Computed values

We ran rVV10 on monoclinic As4Se5 (space group P2_1/m) and found that its bulk modulus K is 19 GPa.
When tetragonal Cd2AgAu5 (space group I4/mmm) is calculated with DFT (r2SCAN), the theoretical density is 15.20 g/cm^3, the mean nearest-neighbour (NN) spacing is 2.931 angstrom, the unit-cell parameter a is 5.925 angstrom, the lattice constant c is 8.199 angstrom and the average bond length from Cd to its 12 closest atoms is 2.942 angstrom.